Ga2Al2P3As (space group Cmm2)
functional: GFN1-xTB (tight binding)
shear modulus (Hill average): 34.36 GPa
Young's modulus (Hill average): 86.72 GPa
Poisson's ratio (Hill average): 0.262
Vickers hardness (empirical estimate): 5.189 GPa
longitudinal speed of sound in a polycrystal: 5.591 km/s
transverse speed of sound in a polycrystal: 3.176 km/s

YbNi₄P₂ (space group P4₂/mnm, No. 136), neutral nickel-on-phosphorus antisite (Ni_P), 28-site supercell, all Δμ = 0 relative to the elemental phases
functional: HSE06 hybrid DFT
remark: doubtful: it includes the strain energy of another functional's geometry
formation energy: 3.18 eV

Hf₂RhAl₃ (space group R-3m, No. 166)
functional: HSE06 hybrid DFT
bulk modulus: 151 GPa

SrTiPt₂Al (space group I-4m2, No. 119)
functional: HSE06 hybrid DFT
density of states within about 0.4 eV of the Fermi level: 0.698 states/eV per atom

Zr₄NbNi₅Sn₅ (space group R3m, No. 160), aluminum substituting for tin (Al_Sn) (site 5 of 5), 1 of 15 replaced
functional: BEEF-vdW
density of states within about 0.4 eV of the Fermi level: 0.275 states/eV per atom

Y₃Sb₂S (space group P-3m1, No. 164)
functional: HSE06 hybrid DFT
remark: doubtful: it includes the strain energy of another functional's geometry
formation energy: -1.64 eV per atom

Co₂TlSe₂ (space group I4/mmm, No. 139), (101) face, thickness t = 7.3 Å
functional: BEEF-vdW
work function: 4.33 eV

CsFe2Se3 (space group Cmcm), (110) surface, 14.8 Å film
functional: HISS
remark: doubtful: this k-mesh is coarse for a metal
work function: 4.08 eV

antiperovskite Co₃SnC
functional: DFT (PBEsol)
density of states within about 0.4 eV of the Fermi level: 0.835 states/eV per atom
spin polarisation near the Fermi level: -8.50 %
largest spin moment on one atom: 0.491 μB

BaFeSi₃ (space group I4mm, No. 107)
functional: MACE-MPA-0 (machine-learned potential)
shear modulus (Hill average): 50.27 GPa
Young's modulus (Hill average): 130.4 GPa
elastic constant C11: 172.5 GPa
elastic constant C12: 58.11 GPa
elastic constant C13: 80.16 GPa
elastic constant C33: 187.2 GPa

ordered PbS₀.₂₅Se₀.₇₅ (space group P2₁/m, No. 11)
functional: r2SCAN+rVV10
remark: doubtful
hole mass (harmonic mean over directions): 0.129 m_e

Cu4PdO8 (space group F-43m)
functional: r2SCAN meta-GGA
transverse speed of sound in a polycrystal: 2.378 km/s
elastic Debye temperature: 358.7 K

ordered Hg₀.₅Zn₀.₅Se₀.₂₅Te₀.₇₅ (space group P3m1, No. 156), (11-20) face, thickness t = 6.6 Å
functional: r2SCAN meta-GGA
electron affinity: 3.92 eV

CrMnAl (space group I4mm), V substituting for Cr, 1 in 9
functional: DFT (PBEsol)
substitution energy: -0.19 eV

ordered Sr₀.₅Ca₀.₅Bi₃ (space group P4/mmm, No. 123), lanthanum substituting for strontium (La_Sr), 1 of 4 replaced
functional: r2SCAN meta-GGA
remark: doubtful
substitution energy: -0.48 eV

Ti2GaSi3 (space group Amm2), (010) surface, 7.1 Å film
functional: rMS-RPBEl
work function: 3.84 eV